Q: What does optB88-vdW give for CsCl-type LiHg (space group #221)?
A: The electronic density of states near the Fermi level (within about 0.4 eV) is 0.330 states/eV per atom.

Task: estimate the r2SCAN+rVV10 result for Ta substituting for W (site 3 of 4) in W4S3Te5 (space group Pm) (12.5% Ta).
Answer: electronic density of states near the Fermi level (within about 0.4 eV) 0.297 states/eV per atom